| compound | symmetry | system | method | remark | result |
|---|---|---|---|---|---|
| 4H-SiC | P63mc | B on Si's site next to a vacancy of C, on the hexagonal site of C and the quasi-cubic site of Si, net spin 0 μB at charge +1 and 1 μB at charge 0, in a metastable form at charge +1 | HISS | such values missed their lab check | relaxation energy (charge +1, from the geometry of charge 0) 0.56 eV; Huang Rhys factor (charge +1, from the geometry of charge 0) 12; effective phonon energy (charge +1, along the +1/0 configuration coordinate) 40 meV; relaxation energy (charge 0, from the geometry of charge +1) 0.51 eV; Huang Rhys factor (charge 0, from the geometry of charge +1) 11; effective phonon energy (charge 0, along the +1/0 configuration coordinate) 40 meV |
| Pca2_1 ZrO2 (111) slab in vacuum (5 cation layers) | - | polar axis along c, 3 NH3 adsorbed on each surface per 46 Å² cell | PBEsol on r²SCAN+rVV10 geometries | not checked against measurements | energy of the crystal that it was cut from relative to the bulk monoclinic (P21/c) phase 52.3 meV per cation |
| amorphous Si3N4 with 4.3 NH2 and 4.3 NH per nm² | - | reaction N-H* + Ru(EtCp)(dmpd) → N-Ru(EtCp)* + Hdmpd (Ru(EtCp)(dmpd) = (2,4-dimethylpentadienyl)(ethylcyclopentadienyl)ruthenium) at a full inhibitor layer of acetylacetone (enol) (bound by Hacac + NH2* → C5H7O2* + NH3; 3.4 per nm²), 1.16 nm² cell | optB88-vdW//r²SCAN+rVV10 | not checked against measurements; from a constrained structure, not a true saddle; its edge-sharing tetrahedra may be unusually reactive; one patch of a glass that a learned potential made; other bonds change too; the slab has a lower form | transition-state energy (relative to the separated reactants) 4.93 eV; activation barrier (from the adsorbed state) 5.87 eV; shift of the transition-state energy by the inhibitor (inhibited less uninhibited surface, each at its best site) 4.87 eV |
| zinc-blende gallium(III) arsenide | - | Ge interstitial defect, in the energetically most favorable arrangement on its migration route | DFT (r2SCAN) | this method missed its lab check | relaxation volume (charge +2, Fermi level at the valence band top) 23.4 Å³; relaxation volume (charge +2, Fermi level at the conduction band bottom) 58.8 Å³ |
| the gas-phase reaction GaBr3(PMe3) → GaBr3 + PMe3 | - | - | a collision-limit estimate on ωB97M-V//PBE0-D3(BJ) | not checked against measurements | log10 of an upper bound on the high-pressure rate constant in s⁻¹ (200 °C) 2.8; log10 of an upper bound on the high-pressure rate constant in s⁻¹ (300 °C) 5.6; log10 of an upper bound on the high-pressure rate constant in s⁻¹ (400 °C) 7.5 |
| non-crystalline In–Ga–Zn oxide with [In]:[Ga]:[Zn] = 2:1:3 | - | O atom (neighbours Ga at 1.86 Å (which has 3 O), Zn at 1.97 Å (4 O), In at 2.15 Å (5 O); 2.86 Å from the defect) at an O vacancy (charge +1; the missing O was bonded to 1 Ga and 2 Zn; nearest metals Ga at 1.7 Å, Zn at 2.0 Å, Zn at 2.1 Å, Zn at 3.0 Å and Ga at 3.5 Å) | LAK on r²SCAN geometries | a learned potential made the glass; this form is never the stable one in HSE06 | net s spin on the atom (in its PAW sphere) 0.005 electrons; net p spin on the atom (in its PAW sphere) 0.054 electrons |
| (OH + H)/Si0.5Ge0.5(100) (Si–OH and Ge–H on each dimer, alternate sides of the row) | - | surface Si atom (bonded to 2 Si and Ge, and to O of the adsorbate; 2.8 Å below the adsorbate-free surface's top heavy atom) beside reacted O2 (inserted into a surface Si-Si bond), at a coverage of 0.82/nm² | HSE06 ΔSCF on r²SCAN+rVV10 geometries | one random arrangement of the alloy; other products may be lower | core-level Si 2p3/2 binding energy (from the vacuum level of the adsorbate-free surface, calibrated to one measured line) 104.54 eV; core-level Si 2p3/2 binding-energy shift (relative to the substrate's own line) 0.80 eV |
| Si substituting for Co at the coincidence interface of B20 CoSi(001) with Ta-terminated WC-type TaN(0001) | - | interface supercell with 8:21 surface cells, twist 0°, TaN strain components -0.5% and -1.5%, 1 antisite atom per 1.54 nm² | RPBE | not checked against measurements; an idealized interface, with no sites tried inside the TaN; the interface was relaxed in a higher electronic state | segregation energy from a substitutional site in bulk CoSi (negative if bound) (most stable site) -1.89 eV |
| SiH4* dissociation to SiH3* + H* on Si-terminated RhSi(011), a MnP-type structure indexed with b < a < c | - | - | harmonic transition-state theory on RPBE//rev-vdW-DF2 | - | log10 of the backward rate constant in s⁻¹ (300 °C, per site at unit coverages) 5.1; log10 of the reaction probability per collision from the gas (300 °C) -4.0 |
| amorphous Al2O3 with 7.2×10¹⁴ OH/cm² | - | isopropoxodimethylaluminium adsorbed on a full inhibitor layer of (dimethylamino)trimethylsilane (bound by SiMe3(NMe2) + H* → SiC3H9* + C2H7N; 2.7 per nm²), less one molecule per cell,, at a gas pressure of 10 Pa, in a 1.11 nm² simulation cell | transition-state theory on ωB97M-V//r²SCAN+rVV10 | not checked against measurements; one patch of a glass that a learned potential made; the slab has a lower form; with estimated vibrations | log10 of the equilibrium fractional coverage by the intact molecule, ignoring reactions (250 °C) 0.0 |
| gas-phase dissociative ionization e⁻ + AlH2(iPr) → AlH2⁺ + iPr + 2 e⁻ | - | - | B2GP-PLYP-D3(BJ)//ωB97X-D3(BJ) | not checked against measurements | thermochemical threshold energy at 0 K 10.02 eV |
| OH-containing amorphous SiO2 (OH/Si molar ratio 1/6, cell composition Si36O75H6) | - | one CO2 molecule | PBE0-D3(BJ) on r²SCAN+rVV10 geometries | not checked against measurements; the glass is a bond-switching model; in some cells a lower path may be missing | barrier to permeation (highest point of the easiest path through the glass, relative to the free gas, median over 5 cells) 0.60 eV; barrier to diffusion (highest point of the easiest path through the glass, relative to the lowest site, median over 5 cells) 0.96 eV |
| the aqueous cleavage of the Si-O bond of Si(CH2SiH3)(OH)2-OSiH3 (a cluster model of a low-k film or a silane's monolayer) by F⁻ | - | 3 further explicit waters, etchant at 1 mol/L, associative path | ωB97M-V/SMD//B3LYP-D4 | this method missed its lab check; the change with temperature is unreliable | Gibbs energy barrier at 80 °C (largest rise from the reactants or any minimum reached first) 77.4 kJ/mol; log10 of the Eyring rate per bond in s⁻¹ (80 °C, 1 mol/L of etchant) 1.4 |
| N_O in amorphous In-Ga-Zn-O (In:Ga:Zn = 2:1:1) | - | O site originally coordinated by Zn (1.94 Å) and three In (2.12, 2.14 and 2.19 Å) | DFT (r2SCAN) | a learned potential made the glass; not checked against measurements, and a related check on crystals missed; one site in one model | transition level above valence band (+1/-1) 0.53 eV |
| bare TiN(100) | - | methoxytrimethylsilane adsorbed, 1.16 nm² cell | r²SCAN+rVV10 | - | shortest distance from the molecule's O to the surface's Ti 2.37 Å; net Bader charge of the adsorbed molecule -0.07 e |
| gaseous Y(iPr-fmd)⁺ | - | doublet, cation of: (N,N'-diisopropylformamidinato)yttrium | ωB97X-D3(BJ) | - | Hirshfeld charge on the Y atom 0.87 e; Hirshfeld charge on the N,N'-diisopropylformamidinato ligand 0.13 e; Hirshfeld spin population on the Y atom 0.95; Hirshfeld spin population on the N,N'-diisopropylformamidinato ligand 0.05 |
| an O vacancy near the interface of SiO2 on GaN(1-100) | - | 4.3 Å into the amorphous SiO2 from interface 2, at a site bonded to 2 Si | hybrid DFT (HSE06) | one site in one model; shallow levels aren't counted | stable charge with the Fermi level at the VBM of GaN 2 e; stable charge with the Fermi level at the CBM of GaN 0.00 e |
| Ca–Lu pair (neutral atoms, isolated) | - | lowest electronic state found, relative to the separated-atom limit | scalar-relativistic Hartree-Fock | not checked against measurements | interaction energy (0.7 Å apart) 593.9 eV; interaction energy (0.8 Å apart) 361.3 eV; interaction energy (0.9 Å apart) 227.0 eV; interaction energy (1 Å apart) 148.0 eV; interaction energy (1.1 Å apart) 99.05 eV; interaction energy (1.2 Å apart) 68.30 eV |
| atomic molybdenum on the Mo(110) surface precovered with oxygen at 10.7 atoms/nm² | - | supercell area of 1.12 nm² | rev-vdW-DF2 | the layer has a lower arrangement that the search missed | shortest bond from adsorbate Mo to surface Mo 2.33 Å |
| aqueous cleavage of the B-O bond of [B(OH)2(OOH)-OH]⁻ by H2O2 (keeping its O-O bond) | - | 3 extra explicit H2O, [etchant] = 1 M, dissociative mechanism | LC-ωPBE-D3(BJ)/SMD//B3LYP-D4 | this method missed its lab check | Gibbs energy barrier at 25 °C (largest rise from the reactants or any minimum reached first) 73.6 kJ/mol; log10 of the Eyring rate per bond in s⁻¹ (25 °C, 1 mol/L of etchant) -0.1 |
| amorphous In2O3 | - | O atom (neighbours In at 2.08 Å (which has 5 O), In at 2.14 Å (5 O), In at 2.23 Å (5 O), In at 2.26 Å (6 O)), defect-free, quenched sample 3, 1 eV broadening, energy scale calibrated to ZnO's measured peak | r²SCAN with a full core hole | such values missed their lab check; a learned potential made the glass | onset of the O K-edge absorption (where the cross-section reaches 0.25 Mb) 531.68 eV; centroid of the O K-edge absorption (over 528 to 548 eV) 538.27 eV; peak energy of the O K-edge absorption (1st of 3 peaks) 533.2 eV; peak energy of the O K-edge absorption (2nd of 3 peaks) 538.7 eV; peak energy of the O K-edge absorption (3rd of 3 peaks) 546.6 eV |
| wurtzite GaN | P63mc | Tc on Ga's site, net spin 2 μB at charge +2 and 1 μB at charge +1 | HSE06 + one-dimensional multiphonon theory | from an extrapolated curve; other routes probably dominate; depends on where the coupling is taken; such values missed their lab check badly, and real capture can be far faster | direct multiphonon capture cross-section at 300 K (electron capture at charge +2) 1.5e-19 cm²; direct multiphonon capture cross-section at 150 K (electron capture at charge +2) 7.6e-20 cm²; direct multiphonon capture cross-section at 450 K (electron capture at charge +2) 5.3e-19 cm²; direct multiphonon capture coefficient at 300 K (electron capture at charge +2) 4e-12 cm³/s; activation energy of the capture cross-section near 300 K (electron capture at charge +2) 0.06 eV |
| underdense amorphous InGaZnO4 of density 5.24 g/cm³ | - | O atom (bonded to 1 In and 2 Zn; to 1 In, 1 Ga and 1 Zn without the defect; 2.51 Å from the defect) at an O vacancy (charge +2; the missing O was bonded to 1 In and 3 Zn; nearest metals In at 2.2 Å, Zn at 2.3 Å, Zn at 2.4 Å, Zn at 2.5 Å and Ga at 3.6 Å) | DFT (r2SCAN) | such values missed their lab check; a learned potential made the glass; includes a lasting rearrangement of the glass | quadrupole coupling C_Q of ¹⁷O 6.50 MHz; field-gradient asymmetry η 0.31 |
| intermediate of the gas-phase ligand exchange Al(CH3CH(CH3)O)(CH3)2 + AlCl3 → Al(CH3)2Cl + Al(CH3CH(CH3)O)Cl2 | - | singlet spin state, old bonds retained alongside the new | ωB97M-V//ωB97X-D3(BJ) | not checked against measurements | enthalpy at 298 K relative to the separated reactants -226.8 kJ/mol |
| pristine Ru(0001) | - | C atom (in C12H10Mo; bonded to H, 2 C and Mo, and to Ru of the surface) of reacted Mo(C6H6)2 (split into C12H10Mo (on Ru) and 2 × H (on Ru)), at a coverage of 0.99/nm² | r²SCAN+rVV10 | other products may be lower | bond length C-H 1.10 Å; shortest bond length C-C 1.43 Å; longest bond length C-C 1.47 Å; bond length C-Mo 2.42 Å; bond length C-Ru (to the surface) 2.50 Å; height above the adsorbate-free surface's top heavy atom 2.4 Å |
| dried amorphous SiO2 substrate with exposed, strained silicon sites and 1.4 × 10¹⁴ free OH groups per cm² | - | Cl atom (bonded to Mo; Cl-Mo 2.24 Å) of intact adsorbed MoOCl4, at a coverage of 0.69/nm² | r²SCAN ΔSCF on r²SCAN+rVV10 geometries | its lab check passed, but had no case like this; one small patch, and a learned potential made the glass; the surface is metastable, as it has a lower form; at best metastable, as a reacted form is lower; less sure, as electrons probably drifted into a level that the hole pulls down | core-level Cl 2p3/2 binding energy (from the vacuum level of the adsorbate-free surface, calibrated to one measured line) 206.01 eV |
| the gas-phase reaction SnH3I → SnH2 + HI | - | - | ωB97M-V//PBE0-D3(BJ) | not checked against measurements | reaction enthalpy at 298 K 179.9 kJ/mol; Gibbs energy of reaction at 298 K and 1 bar 138 kJ/mol; Gibbs energy of reaction at 500 K and 1 bar 110 kJ/mol; Gibbs energy of reaction at 700 K and 1 bar 82 kJ/mol |
| the gas-phase dissociative ionization e⁻ + FeH2(CO)4 → FeH(CO)4 + H⁺ + 2 e⁻ | - | - | ωB97M-V//ωB97X-D3(BJ) | not checked against measurements | thermochemical threshold energy at 0 K 16.21 eV |
| the gas-phase dissociation Co(SiCl3)(CO)3⁺ → Co(CO)3 + SiCl3⁺ | - | - | ωB97M-V//ωB97X-D3(BJ) | not checked against measurements; the double hybrid and the other functionals disagree | dissociation energy at 0 K 2.68 eV |
| a-InGaO (In:Ga = 2:1) | - | In atom (with a share of the trapped electrons; neighbours O at 2.05, 2.09, 2.15 and 2.23 Å; nearest metal In at 2.91 Å; 2.16 Å from the defect) at an O vacancy holding one H (charge -1; as H on metal; the missing O was bonded to 3 In and 1 Ga; nearest metals In at 1.7 Å, Ga at 2.2 Å, In at 2.2 Å, Ga at 2.5 Å and Ga at 3.5 Å) | LAK ΔSCF on r²SCAN geometries | not checked against measurements; a learned potential made the glass; metals trap two of the electrons, and in HSE06 such forms are almost never as stable as charge +1; without the cell's charged background, about 0.2 eV higher per unit of positive charge | core-level In 3d binding-energy shift (relative to its element's mean in the defect-free film) -0.51 eV |
| polar Pca2₁ HfO2 with cation-site fractions of 3.12% La and 3.12% Nb | - | no applied stress, random alloy modelled by one Hf30LaNbO64 SQS, single-domain, axis convention: 1 the longest axis, 3 parallel to P on the fluorite-referenced branch | DFT-PBEsol | not checked against measurements | piezoelectric constant e33 -1.43 C/m²; piezoelectric constant e31 -1.76 C/m²; piezoelectric constant e32 -1.44 C/m²; piezoelectric constant e15 -0.24 C/m²; piezoelectric constant e24 0.73 C/m² |
| CHOH on the Si-terminated (10-12) surface of NbSi2 | - | - | rev-vdW-DF2 | this method missed its lab check; the surface itself rearranges | formation energy (against CH4(g), H2O(g) and H2(g)) 1.39 eV |